At the r2SCAN shifted to the HSE06 gap level, tetragonal Sr2ScSbO6 (I4/m, tetragonal) shows a refractive index at long wavelengths of 1.90, an electronic permittivity of 3.60, a refractive index at 589 nm of 1.93, a birefringence at long wavelengths of 0.014, a birefringence at 589 nm of 0.015 and a Abbe number of 47. According to r²SCAN, cubic TiPtZnAl (F-43m, cubic) has an energy of formation of -0.7 eV per atom.